With DFT (PBE), we obtain for tetragonal TiHfPb2O6 (space group P4mm) a lattice constant a of 5.678 Å, a lattice constant c of 4.353 Å, a density of 8.716 g/cm³ and a mean distance to the nearest neighbour of 2.051 Å.

Calculations on In4GaAlN6 (space group Cm) (-1% uniaxial strain along [001]) with DFT (PBEsol) yield a lattice constant a of 12.51 Å, a lattice constant b of 3.404 Å, a lattice constant c of 8.055 Å, a density of 6.404 g/cm³, a mean distance to the nearest neighbour of 2.029 Å and a shortest distance from N to its first shell of neighbours of 1.913 Å.

Calculations on tetragonal HfAl2PbO6 (space group P4/mmm) with r2SCAN meta-GGA yield a lattice constant a of 3.685 Å, a lattice constant c of 7.432 Å, a density of 8.815 g/cm³ and a mean distance to the nearest neighbour of 1.979 Å.

Calculations on orthorhombic Al3As2Sb (space group Imm2) with DFT (PBEsol) yield a lattice constant a of 4.134 Å, a lattice constant b of 12.39 Å, a lattice constant c of 5.835 Å, a density of 3.918 g/cm³, a mean distance to the nearest neighbour of 2.492 Å and a shortest distance from Sb to its first shell of neighbours of 2.627 Å.

With DFT-LDA, we obtain for orthorhombic ordered Mg0.5Zn0.5F2 (space group Cmmm) (+1.6% uniaxial strain along [010]) a lattice constant a of 6.477 Å, a lattice constant b of 6.610 Å, a lattice constant c of 3.028 Å, a density of 4.245 g/cm³, a mean distance to the nearest neighbour of 1.975 Å and a shortest distance from Mg to its first shell of neighbours of 1.969 Å.

With r2SCAN meta-GGA, we obtain for trigonal W2HfCN2 (space group P3m1) (at 3 GPa) a lattice constant a of 3.057 Å, a lattice constant c of 7.928 Å, a density of 15.17 g/cm³, a mean distance to the nearest neighbour of 2.165 Å, a shortest distance from Hf to its first shell of neighbours of 2.209 Å and a longest distance from Hf to its first shell of neighbours of 2.232 Å.

Calculations on hexagonal MoTiS2Te2 (space group P-6m2) (-1.5% biaxial strain in the (0001) plane) with PBE+D3(BJ) yield a lattice constant a of 3.350 Å, a lattice constant c of 12.55 Å, a density of 6.304 g/cm³, a mean distance to the nearest neighbour of 2.572 Å, a shortest distance from S to its first shell of neighbours of 2.439 Å and a longest distance from S to its first shell of neighbours of 2.439 Å.

With r2SCAN meta-GGA, we obtain for Y3Sc4N7 (space group Cm) (-2% biaxial strain in the (001) plane) a lattice constant a of 14.16 Å, a lattice constant b of 3.245 Å, a lattice constant c of 8.169 Å, a density of 5.176 g/cm³, a mean distance to the nearest neighbour of 2.247 Å and a shortest distance from Y to its first shell of neighbours of 2.260 Å.

In experiments on CuPt (L1_1 (rhombohedral, ordered), R-3m) at ambient pressure, a = 2.7, c = 12.9 Å. In experiments on CuPt (hongshiite, R-3m) at ambient pressure, the density is 15.75 g/cm³. Calculations on L11 CuPt (at 12 GPa) with DFT (PBEsol) yield a lattice constant a of 2.657 Å, a lattice constant c of 12.55 Å, a density of 16.79 g/cm³, a mean distance to the nearest neighbour of 2.594 Å, a shortest distance from Pt to its first shell of neighbours of 2.594 Å and a longest distance from Pt to its first shell of neighbours of 2.657 Å.

Calculations on tetragonal AlGa2As3 (space group I-4m2) with DFT (PBEsol) yield a lattice constant a of 4.015 Å, a lattice constant c of 16.96 Å, a density of 4.750 g/cm³ and a mean distance to the nearest neighbour of 2.455 Å.

Calculations on trigonal NbW3S5Se3 (space group P3m1) with r2SCAN+D3(BJ) yield a lattice constant a of 3.253 Å, a lattice constant c of 25.17 Å, a density of 7.501 g/cm³ and a mean distance to the nearest neighbour of 2.463 Å.

With DFT (PBEsol), we obtain for orthorhombic TiNb2HfO8 (space group Cmm2) (+4.5% biaxial strain in the (010) plane) a lattice constant a of 7.034 Å, a lattice constant b of 6.603 Å, a lattice constant c of 6.402 Å, a density of 6.033 g/cm³, a mean distance to the nearest neighbour of 2.003 Å and a shortest distance from Nb to its first shell of neighbours of 1.939 Å.